1. Cd4Zn2Se3STe2 [C2]: HSE06 hybrid DFT mean S–neighbor distance (4 nearest neighbors) 2.495 angstrom, mean Se–neighbor distance (4 nearest neighbors) 2.591 angstrom
2. ordered CuGaTe1.5S0.5 [C2]: HSE06 hybrid DFT mean S–neighbor distance (4 nearest neighbors) 2.334 angstrom, mean Te–neighbor distance (4 nearest neighbors) 2.618 angstrom
3. Cd5ZnS4Te2 [Cm]: HSE06 hybrid DFT mean S–neighbor distance (4 nearest neighbors) 2.562 angstrom
4. Cu2ZnSnSeS3 [Cm]: r2SCAN meta-GGA mean S–neighbor distance (4 nearest neighbors) 2.348 angstrom, mean Se–neighbor distance (4 nearest neighbors) 2.463 angstrom
5. Cu2HgSnSeSTe2 [P1]: r2SCAN meta-GGA mean S–neighbor distance (4 nearest neighbors) 2.421 angstrom
6. Cu2HgSnS2Te2 [C2]: r2SCAN meta-GGA mean S–neighbor distance (4 nearest neighbors) 2.424 angstrom
7. Cu2ZrS3 [C2/m]: HSE06 hybrid DFT mean S–neighbor distance (4 nearest neighbors) 2.451 angstrom
8. AgCuIn2Se2S2 [P1]: r2SCAN meta-GGA mean S–neighbor distance (4 nearest neighbors) 2.456 angstrom
9. Ag2CdGeSe3S [Cm]: r2SCAN meta-GGA mean S–neighbor distance (4 nearest neighbors) 2.465 angstrom, mean Se–neighbor distance (4 nearest neighbors) 2.590 angstrom
10. ordered ZnSe0.5S0.5 [Cm]: r2SCAN meta-GGA mean S–neighbor distance (4 nearest neighbors) 2.342 angstrom, mean Se–neighbor distance (4 nearest neighbors) 2.448 angstrom
11. AgZn2AlSO3 [Cm]: r2SCAN meta-GGA mean S–neighbor distance (4 nearest neighbors) 2.343 angstrom, mean O–neighbor distance (4 nearest neighbors) 2.041 angstrom
12. Cd3Sc3As3SeS2 [Cm]: r2SCAN meta-GGA mean S–neighbor distance (4 nearest neighbors) 2.583 angstrom, mean Se–neighbor distance (4 nearest neighbors) 2.685 angstrom
13. AgAlSeS [I212121]: HSE06 hybrid DFT mean S–neighbor distance (4 nearest neighbors) 2.431 angstrom
14. Mg3SOSe [Cc]: HSE06 hybrid DFT mean S–neighbor distance (4 nearest neighbors) 2.434 angstrom, mean O–neighbor distance (4 nearest neighbors) 2.056 angstrom
15. VCr3SeS5 [P1]: r2SCAN meta-GGA (remark: not the ground state) mean S–neighbor distance (4 nearest neighbors) 2.418 angstrom
16. ordered YInSe1.5S1.5 [P1]: r2SCAN meta-GGA mean S–neighbor distance (4 nearest neighbors) 2.746 angstrom
17. Cd6TeS5 [P1]: DFT (PBEsol) mean S–neighbor distance (4 nearest neighbors) 2.561 angstrom
18. Cu2InGaSe3S [Cm]: r2SCAN meta-GGA mean S–neighbor distance (4 nearest neighbors) 2.345 angstrom, mean Se–neighbor distance (4 nearest neighbors) 2.473 angstrom
19. InSbTeSSe [Pm]: r2SCAN+D3(BJ) mean S–neighbor distance (4 nearest neighbors) 2.856 angstrom, mean Te–neighbor distance (4 nearest neighbors) 2.954 angstrom
20. ordered AuTe0.5Se0.25S0.25 [Cm]: DFT (PBEsol) mean S–neighbor distance (4 nearest neighbors) 2.582 angstrom, mean Se–neighbor distance (4 nearest neighbors) 2.689 angstrom
21. ordered HgSe0.25S0.5Te0.25 [Pm]: r2SCAN meta-GGA mean S–neighbor distance (4 nearest neighbors) 2.607 angstrom, mean Se–neighbor distance (4 nearest neighbors) 2.681 angstrom
22. Cu2CdSiS2Te2 [C2]: HSE06 hybrid DFT mean S–neighbor distance (4 nearest neighbors) 2.358 angstrom
23. ordered Y2Se2.5S0.5 [P-1]: r2SCAN meta-GGA mean S–neighbor distance (4 nearest neighbors) 2.795 angstrom
24. AgCuIn2SeS3 [P1]: r2SCAN meta-GGA mean S–neighbor distance (4 nearest neighbors) 2.460 angstrom
25. PtSeSO8 [Cm]: HSE06+D3 mean S–neighbor distance (4 nearest neighbors) 1.483 angstrom, mean Se–neighbor distance (4 nearest neighbors) 1.665 angstrom
26. ordered LiIn0.5Al0.5Se0.5S1.5 [P1]: r2SCAN meta-GGA mean S–neighbor distance (4 nearest neighbors) 2.410 angstrom
27. Cu4Zr2Se3S3 [Cm]: HSE06 hybrid DFT mean S–neighbor distance (4 nearest neighbors) 2.406 angstrom, mean Se–neighbor distance (4 nearest neighbors) 2.606 angstrom
28. ordered YInSe0.5S2.5 [P1]: r2SCAN meta-GGA mean S–neighbor distance (4 nearest neighbors) 2.711 angstrom
29. ordered Ag2AuTa0.5Nb0.5Se3.5S0.5 [Pm]: r2SCAN meta-GGA mean S–neighbor distance (4 nearest neighbors) 2.473 angstrom, mean Se–neighbor distance (4 nearest neighbors) 2.584 angstrom
30. AgHg2InS4 [Cm]: r2SCAN meta-GGA mean S–neighbor distance (4 nearest neighbors) 2.548 angstrom
31. AgCuIn2SeSTe2 [P1]: r2SCAN meta-GGA mean S–neighbor distance (4 nearest neighbors) 2.478 angstrom
32. Cu2HgIn2SeS4 [Cm]: r2SCAN meta-GGA mean S–neighbor distance (4 nearest neighbors) 2.446 angstrom, mean Se–neighbor distance (4 nearest neighbors) 2.531 angstrom